First-principles data

hafnium monoxide (P-62m) by PBEsol → volume per atom 12 Å³ per atom
Ca2Si3 (Immm) by BLYP → volume per atom 22 Å³ per atom
Ca2ZnO3 (Immm) by PBEsol → volume per atom 12 Å³ per atom
SrCa2LaNi (P4/mmm) by PBEsol → volume per atom 35 Å³ per atom
CoCuAu8 (Cmmm) by r2SCAN+rVV10 (remark: not the ground state) → volume per atom 16 Å³ per atom
lithium tetraiodogallate (I-4) by r2SCAN → volume per atom 41 Å³ per atom
MoNiGe (Imma) by PBEsol → volume per atom 13 Å³ per atom
AcAg2BSe4 (I222) by HSE06 → volume per atom 23 Å³ per atom
CdZnTe2 (P-4m2) by TM → volume per atom 31 Å³ per atom
InGaAl2N4 (C2/m), P = 5 GPa by AM05 → volume per atom 9 Å³ per atom
VTiGe4 (C2/m) by optB88-vdW → volume per atom 16 Å³ per atom
LaAu4Ag2 (I4/mmm) by HSE06 → volume per atom 20 Å³ per atom
Hf2Zr2Se5Te3 (Pm) by optPBE-vdW → volume per atom 29 Å³ per atom
Co4PtNi (P6/mmm), P = 6 GPa by r2SCAN+rVV10 → volume per atom 11 Å³ per atom
InAsS (P21/m) by AM05 → volume per atom 22 Å³ per atom
lithium hexafluoroarsenate (R-3) by PBEsol (remark: doubtful) → volume per atom 12 Å³ per atom
Cd2GeSn3Se6 (C2/m) by rev-vdW-DF2 → volume per atom 26 Å³ per atom
Lu2OSeF2 (R-3m) by r2SCAN+SOC → volume per atom 15 Å³ per atom
Ti3Co2Ag3 (P-62m) by EAM (force field) → volume per atom 16 Å³ per atom
In2Al2As3Bi (R3m) by GFN1-xTB (tight binding) → volume per atom 27 Å³ per atom
Ta2RuCu (Cmmm) by GAM → volume per atom 16 Å³ per atom
CdZnSe2 (I-42d) by GAM → volume per atom 28 Å³ per atom
Sr2AlVO6 (Fm-3m) by HSE06 → volume per atom 11 Å³ per atom
Co2Zn2Ge (P-3m1) by PBEsol → volume per atom 13 Å³ per atom